Simulation summary

Formula & Case & Functional & Wiberg bond order from Cd to the ligand's phosphoryl O & Lowest Cd–OH2 Wiberg bond index & Maximum cadmium–water bond order (Wiberg) \\
\hline
aqueous [Cd(C2H6O7P2)(H2O)4] & octahedral, singlet, ligand bound by 2 phosphoryl O, protonated at alcohol O and phosphoryl O ×2; ligand, in any protonation state: 1-hydroxyethane-1,1-diphosphonate & ωB97M-V/SMD//B3LYP-D4 with no outer waters & 0.11 & 0.10 & 0.11 \\